compound & space group & case & functional & result \\
\hline
Fe$_4$CoNi$_3$ & P4mm & +1% biaxial strain parallel to (100) & LAK & near-Fermi-level density of states (DOS, window half-width ≈ 0.2 eV) 0.682 states/eV per atom; spin polarization near the Fermi level -65.68 %; maximum site-projected spin moment 2.903 Bohr magnetons \\
NbCo$_4$Pt & F$\bar{4}$3m & - & PBEsol & K$_0$ 229 GPa \\